DFT results

Formula & Symmetry & System & Theory & Remark & Result \\
\hline
1T-PtS₂ & P3̄m1 & isolated sheet, 3-layer slab & HSE06@PBE & - & computed lowest direct bandgap 1.731 eV \\
corundum-type Ga₂O₃ & - & (0001) surface, d_slab = 9.1 Å & DFT-PBE & - & IP 6.8 eV \\
MgCdCl₄ & C2/m & isolated sheet, 3-layer slab & PBE0 & - & electron affinity χ 3.0 eV \\
SnPbI₆ & R3 & isolated sheet, 2-layer slab & HSE06@PBE & - & computed band-gap energy 1.5 eV \\
Hf3CN2 & Immm & (001) surface, 4.8 Å film & DFT-PBEsol & - & density of states within about 0.2 eV of the Fermi energy 0.466 states/eV per atom \\
ZrLi & P4/nmm & - & DFT-PBE & - & density of states within about 0.4 eV of the Fermi energy 0.790 states/eV per atom \\
Mn₃CdTe₄ & P3̄m1 & (101̄0) surface, d_slab = 11.0 Å & DFT-r2SCAN & not the ground state & total magnetic moment per atom 1.8 μ_B/atom \\
Cu3Sn & P63/mmc & (0001) surface, 4.3 Å film & DFT-PBE & - & specific surface energy 0.9 J m⁻² \\